## N2O adsorbed on Si0.5Ge0.5(100)-(2×1), with one Cl on each dimer atom, coverage 0.82 per nm², intact
r2SCAN+rVV10 results
remark: one random arrangement of the alloy; at best metastable, as a reacted form is lower in r2SCAN+rVV10
min. nonbonded d(O···Ge), O in adsorbate, Ge in surface: 3.13 Å
largest change in d(N–N) from the free to the adsorbed molecule: -0.005 Å
largest Δd(N-O) on adsorption: 0.005 Å